DFT results

At the rev-vdW-DF2 level, the reaction Ni(dmap)* → Ni* + dmap* on Ni/Si-terminated NiSi(010) (axes b < a < c) (dmap: 1-dimethylamino-2-propoxide) (remark: this method missed its lab check) shows a transition-state energy relative to the adsorbed reactant of 0.70 eV.
According to optB88-vdW//rev-vdW-DF2, the reaction Co(iPr-dad)2* → Co(CH3CH(CH3)NCHCNCH(CH3)CH3)(iPr-dad)* + H* on Si-terminated CoSi2(111) precovered with 4.0 I per nm² (1.49 nm² cell, iPr-dad: 1,4-diisopropyl-1,4-diazabutadiene) (remark: the same calculation in rev-vdW-DF2 missed its lab check on clean surfaces' barriers) has a transition-state energy relative to the adsorbed reactant of 1.25 eV, a TS energy vs. gas-phase reactant of -0.42 eV and a ΔE_TS relative to the clean surface (gas-phase reference for both) of 0.36 eV.
According to RPBE//rev-vdW-DF2, the reaction Rh(acac)(cod)* → Rh(cyclo[CH2CH2CHCHCH2CHCHCH])(acac)* + H* on Rh(211) precovered with 1.1 acac per nm² (1.78 nm² cell, acac: acetylacetonate, cod: 1,5-cyclooctadiene) (remark: the reactant is unbound in this method, so this means little) has a transition-state energy relative to the adsorbed reactant of 0.63 eV.
At the RPBE//rev-vdW-DF2 level, the reaction CCHCHCHCC* → CCCHCHCC* + H* on Ir(100) shows a transition-state energy relative to the adsorbed reactant of 0.56 eV.
According to rev-vdW-DF2, the reaction MoO2(acac)2* → MoO(acac)2* + O* on Mo(321) precovered with 5.4 Al per nm² (1.67 nm² cell, acac: acetylacetonate) (remark: this method missed its lab check on clean surfaces' barriers) has a transition-state energy relative to the adsorbed reactant of 1.04 eV and a TS energy vs. gas-phase reactant of -5.05 eV.
According to rev-vdW-DF2, RuCl2(CO)3* → RuCl(CO)3* + Cl* on Ru/Si-terminated RuSi(110) (CsCl-type) with 14.4 Si per nm² already adsorbed (0.97 nm² cell) (remark: this method missed its lab check on clean surfaces' barriers; the surface itself rearranges) has a transition-state energy relative to the adsorbed reactant of 0.59 eV, a TS energy vs. gas-phase reactant of -1.68 eV and a ΔE_TS relative to the clean surface (gas-phase reference for both) of 1.19 eV.
At the r²SCAN+rVV10//rev-vdW-DF2 level, the reaction Al(dmap)Cl2* → Al(dmap)Cl* + Cl* on Al-terminated Ni2Al3(10-11) (dmap: 1-dimethylamino-2-propoxide) (remark: the same calculation in rev-vdW-DF2 missed its lab check) shows a transition-state energy relative to the adsorbed reactant of 0.07 eV and a TS energy vs. gas-phase reactant of -2.12 eV.
According to rev-vdW-DF2, the reaction (CH3)3CNH2* → CH3C(CH2)(CH3)NH2* + H* on Ru(0001) precovered with 5.9 CH3 per nm² (1.02 nm² cell) (remark: this method missed its lab check on clean surfaces' barriers) has a transition-state energy relative to the adsorbed reactant of 0.71 eV and a ΔE_TS relative to the clean surface (gas-phase reference for both) of 0.89 eV.
According to optB88-vdW//rev-vdW-DF2, the reaction Cu(dmap)2* → Cu(dmap)* + dmap* on Al-terminated θ-CuAl2(001) precovered with 10.9 O per nm² (1.83 nm² cell, dmap: 1-dimethylamino-2-propoxide) (remark: the same calculation in rev-vdW-DF2 missed its lab check on clean surfaces' barriers; the surface itself rearranges; the layer rearranges into a higher form than its reference, and a lower one may exist; an adsorbed state may be short-lived; it may split as it lands; the layer has a lower arrangement that the search missed) has a transition-state energy relative to the adsorbed reactant of 0.38 eV.
According to optB88-vdW//rev-vdW-DF2, the reaction Hf(NH3)I4* → Hf(NH3)I3* + I* on Hf/N-terminated HfN(100) (remark: the same calculation in rev-vdW-DF2 missed its lab check) has a transition-state energy relative to the adsorbed reactant of 0.45 eV.
At the optB88-vdW//rev-vdW-DF2 level, the reaction NiCp(NO)* → Ni(NO)* + (Cp)* on Al/Ni-terminated NiAl(110) precovered with 10.7 H per nm² (0.94 nm² cell) (remark: the same calculation in rev-vdW-DF2 missed its lab check on clean surfaces' barriers; the layer rearranges into a higher form than its reference, and a lower one may exist; the barrier may be too high, as the path starts above the reactants' lowest state; the saddle has no imaginary mode on a rigid slab) shows a transition-state energy relative to the adsorbed reactant of 3.25 eV.
According to r²SCAN+rVV10//rev-vdW-DF2, AlCl3* → AlCl2* + Cl* on F-precovered, Al-terminated Al3Ta(110) (15.1 F/nm²) (1.4 nm² cell) (remark: the same calculation in rev-vdW-DF2 missed its lab check on clean surfaces' barriers; the surface itself rearranges; the layer rearranges into a lower form than its reference; it may split as it lands; counts from the reactant's rearranged layer; the search may have missed a lower arrangement of the layer; may include a further rebuilding of the surface) has a transition-state energy relative to the adsorbed reactant of 0.17 eV.